First-principles data

## RbAuS in Cmcm, #63
r²SCAN+rVV10 results
maximum phonon wavenumber: 345 cm⁻¹
ωLO,max at Γ: 345 cm⁻¹
mean vibrational frequency: 132 cm⁻¹
first-moment Debye temperature: 253 K
maximum phonon gap: 119 cm⁻¹
vibrational zero-point energy: 24.5 meV/atom

## ordered Hg₀.₇₅Cd₀.₂₅S in Pmn2₁, #31
r²SCAN+rVV10 results
remark: may be too low, without LO-TO splitting
maximum phonon wavenumber: 296 cm⁻¹

## BaAlBO₄ in Cm, #8
r2SCAN results
maximum phonon wavenumber: 1068 cm⁻¹
ωLO,max at Γ: 1058 cm⁻¹

## Sr₂Mn₃(HPO₄)₂(PO₄)₂ in P2₁/c, #14
r²SCAN+U results
maximum phonon wavenumber: 2643 cm⁻¹
ωLO,max at Γ: 2643 cm⁻¹
mean vibrational frequency: 532 cm⁻¹
first-moment Debye temperature: 1021 K
maximum phonon gap: 1195 cm⁻¹
vibrational zero-point energy: 99.0 meV/atom

## Cs₂HgO₂ in I4/mmm, #139
r²SCAN+rVV10 results
maximum phonon wavenumber: 686 cm⁻¹
ωLO,max at Γ: 686 cm⁻¹
mean vibrational frequency: 170 cm⁻¹
first-moment Debye temperature: 326 K
maximum phonon gap: 334 cm⁻¹
vibrational zero-point energy: 31.6 meV/atom

## LaPdSbO₆ in P312, #149
r2SCAN results
maximum phonon wavenumber: 686 cm⁻¹
ωLO,max at Γ: 683 cm⁻¹
mean vibrational frequency: 368 cm⁻¹
first-moment Debye temperature: 707 K
maximum phonon gap: 135 cm⁻¹
vibrational zero-point energy: 68.5 meV/atom

## B₈O in Pm, #6
r2SCAN results
maximum phonon wavenumber: 1176 cm⁻¹
ωLO,max at Γ: 1168 cm⁻¹
mean vibrational frequency: 740 cm⁻¹
first-moment Debye temperature: 1420 K
maximum phonon gap: 72 cm⁻¹
vibrational zero-point energy: 137.6 meV/atom

## CsAgBr2 in Cmcm
r²SCAN+rVV10 results
maximum phonon wavenumber: 159 cm⁻¹
ωLO,max at Γ: 159 cm⁻¹
mean vibrational frequency: 75 cm⁻¹
first-moment Debye temperature: 145 K
maximum phonon gap: 0 cm⁻¹
vibrational zero-point energy: 14.0 meV/atom